Computed values

Compound	Symmetry	Method	Formation energy from the elements [eV/atom]
Cu₂HgSnTe₄ (copper mercury tin telluride)	No. 62	r2SCAN+rVV10	-0.12
HfAl4C4	P3m1	DFT (r2SCAN)	-0.32
CaSn₃F₁₂ (calcium tin fluoride)	No. 2	DFT (r2SCAN)	-2.96
RbScTe₂ (rubidium scandium telluride)	No. 166	r2SCANh	-1.52